strontium digallide (SrGa₂) (P6/mmm), uniaxial ε_[11̄00] = +1.6%, ε⊥ = 0 by PBEsol => average DOS within approximately ±0.2 eV of the Fermi level 0.462 states/eV per atom, average band velocity magnitude at EF 5.360 10⁵ m/s, ΔE vs. the undeformed cell 2.169 meV per atom, applied uniaxial stress (σ > 0 for tension) 1.811 GPa
TaPtTe₄ (P2/m) by optB88-vdW => average DOS within approximately ±0.2 eV of the Fermi level 0.602 states/eV per atom
MoSi₃C₄ (P3m1) by TPSS => average DOS within approximately ±0.2 eV of the Fermi level 0.240 states/eV per atom
Ti₂Mo₂CN₃ (P3m1) by WC (remark: doubtful) => average DOS within approximately ±0.2 eV of the Fermi level 0.607 states/eV per atom, spin polarisation near the Fermi level -13.57 %, maximum site-projected spin moment 0.354 μB
NbWS₄ (Cm), +2% biaxial strain parallel to (100) by PBE+D3(BJ) => average DOS within approximately ±0.2 eV of the Fermi level 0.431 states/eV per atom, ΔE vs. the undeformed cell 11.07 meV per atom, half-trace of the in-plane stress tensor (compression negative) 5.053 GPa
TaTiSi₂ (Cmmm) by PBE => average DOS within approximately ±0.2 eV of the Fermi level 0.551 states/eV per atom
ditungsten boride (W₂B) (I4/mcm), -3% biaxial strain parallel to (001) by PBE => average DOS within approximately ±0.2 eV of the Fermi level 0.554 states/eV per atom, ΔE vs. the undeformed cell 38.64 meV per atom, half-trace of the in-plane stress tensor (compression negative) -17.13 GPa
MoSSe, 2D sheet by r2SCAN (remark: doubtful) => average DOS within approximately ±0.2 eV of the Fermi level 0.433 states/eV per atom
ordered In₀.₅Ga₀.₅As (R3̄m), +1.6% biaxial strain parallel to (0001), zero out-of-plane strain by PBE => average DOS within approximately ±0.2 eV of the Fermi level 0.590 states/eV per atom, average band velocity magnitude at EF 7.381 10⁵ m/s, ΔE vs. the undeformed cell 4.386 meV per atom, half-trace of the in-plane stress tensor (compression negative) 2.083 GPa
FeB-type TiSi (Pnma), -3.6% uniaxial strain along [010], other dimensions held by PBE => average DOS within approximately ±0.2 eV of the Fermi level 0.337 states/eV per atom, ΔE vs. the undeformed cell 17.88 meV per atom, applied uniaxial stress (σ > 0 for tension) -10.50 GPa
WC-type zirconium monotelluride by revTPSS (remark: doubtful) => average DOS within approximately ±0.2 eV of the Fermi level 0.124 states/eV per atom
Nb₃Rh (Pm3̄n), -1.6% biaxial strain parallel to (001) by PBEsol => average DOS within approximately ±0.2 eV of the Fermi level 0.796 states/eV per atom, ΔE vs. the undeformed cell 14.48 meV per atom, half-trace of the in-plane stress tensor (compression negative) -8.031 GPa